According to r2SCAN+U, KCuPO4 (P21, #4) has a net moment of 0.00 μB per atom.